[PBEsol on r2SCAN+rVV10 geometries] slab model of the monoclinic HfO₂ (1̄11) surface (P21/c, free-standing, 6 cation layers), no surface passivation, La incorporated on Hf sites of the second cation layer from the top, 2 per 44 Å² cell along with 1 oxygen vacancy (remark: the same calculation in r2SCAN+rVV10 missed its lab check): energy change on moving La from the middle of the film to the given site (negative if favorable) = -0.240 eV per La